Calculated properties

| compound | symmetry | system | functional | remark | result |
|---|---|---|---|---|---|
| NbW₄Mo₅ | P4/mmm | - | r2SCAN | - | density of states within about 0.2 eV of the Fermi energy 0.542 states/eV per atom |
| BaAg5Ga2 | Immm | - | HSE06 | - | density of states within about 0.2 eV of the Fermi energy 0.374 states/eV per atom |
| Fe₁₅GaGe₄ | P4/mmm | - | HSE06 | - | E_f -0.12 eV per atom |
| CdIn₂SnO₆ | R3 | neutral cadmium antisite on the indium site (CdIn) (site 2 of 2), simulation box of 30 atoms | r2SCAN | - | avg. 1NN radial relaxation around the defect (+ outward, − inward) 0.080 Å; largest host-atom relaxation distance 0.089 Å |
| AgCuCdSiS4 | I-4 | Sb substituting for Cd, 1 in 4 | HSEsol | doubtful | total spin moment m_s of the cell 0.500 Bohr magnetons; largest local spin magnetic moment μ_spin 0.164 Bohr magnetons |
| Pd₅AuAl₆ | P2/m | neutral vacant aluminum site (VAl) (next to 6 Al, 2 Au and 6 Pd), simulation box of 24 atoms | r2SCAN | - | avg. 1NN radial relaxation around the defect (+ outward, − inward) -0.014 Å; largest host-atom relaxation distance 0.099 Å |
| NbPd₃Zn₂ | P4/mmm | tantalum dopant on a niobium site (TaNb), substitution level 1/4 | PBEsol | - | substitutional energy 0.01 eV |
| GeHfO₃ | R3m | - | EV93 | doubtful | m_h* (harmonic average over directions) 1.654 m_0 |
| Fe₂Al | I4₁/amd | (001)-oriented surface, slab thickness = 5.6 Å | HSE06 | - | magnetic moment 1.80 μB per atom |
| Ti3NiPt3Bi4 | Cm | - | PBEsol | doubtful: the gap is so narrow that the bands may be inverted | effective mass of electrons 0.39 m_0 |
| SrGeN₂ | P2₁/c | - | SCAN+rVV10 | doubtful | m_h* (harmonic average over directions) 1.919 m_0 |
| Cu₆ZnO₈ | Fm3̄m | manganese dopant on a zinc site (MnZn), substitution level 1/4 | N12 | - | density of states within about 0.4 eV of the Fermi energy 0.453 states/eV per atom; spin polarization around the Fermi energy 2.07 %; largest local spin magnetic moment μ_spin 3.396 Bohr magnetons |